First-principles data

Compound; Symmetry; Theory; Result
K3CdPu2O9; Cm; r²SCAN+U; "5f orbital population per Pu atom (occupied states) 4.7; barycentre of the filled part of the Pu 5f band referenced to the valence band edge E_v -2.42 eV; 2p orbital population per O atom (occupied states) 4.6; barycentre of the filled part of the O 2p band referenced to the valence band edge E_v -2.57 eV"
NSc₃Zn; Pm3̄m; r²SCAN; "shear modulus G 92.0 GPa; E 217 GPa; negative ratio of transverse to axial strain 0.18; crystallographic density D_x 4.21 g/cc; bulk modulus 114 GPa; A_U 0.00"
La₃P₄Ru₄; Immm; r²SCAN; "3p orbital population per P atom (occupied states) 3.4; mean energy of the filled phosphorus 3p states measured from the Fermi level -4.34 eV"
Ag₂Mn₃O₈Se₂Sr₄; I4/mmm; r²SCAN; "magnetisation μ_0M 0.46 T; spin polarization at the Fermi level 100 %"
As₂NiV; Pnma; r²SCAN; atomic volume 14 A^3/atom
CuFeO₃SSr₂; P4/nmm; HSE06; effective density of states at the valence band edge at 300 K 1.5e+20 cm^-3
Au₂Bi₃Pd₄; C2/m; r²SCAN; "ε_2^inter(0.5 eV) 85; ε_2^inter(0.75 eV) 64; ε_2^inter(1 eV) 44; ε_2^inter(1.25 eV) 37; ε_2^inter(1.5 eV) 35; ε_2^inter(2 eV) 22"
AgAlAuSc; F4̄3m; r²SCAN; "ε_1 at 633 nm -2.6; imaginary part of the relative permittivity at 633 nm 18"
C₄H₁₁AuBIN₂; P1̄; r²SCAN + SOC; band gap E_g including spin-orbit coupling (r2SCAN) 1.77 eV
Hf₂NiPt₅; Pbam; r²SCAN; "bare Drude plasma energy 2.33 eV; ħω of the lowest plasmon 13.57 eV; onset of interband transitions 0.56 eV; solar absorptance of an opaque sample 44 %; T_lum (film thickness 10 nm) 13 %; spectral width of the indefinite-permittivity range 0.00 eV"
TlPbNpBr6; P-31c; r²SCAN+U; formation energy -1.4 eV per atom
Au₃MgZr₂; P4/mmm; r²SCAN; ρλ figure of merit along the worst transport axis 16.4 ×10⁻¹⁶ Ω m²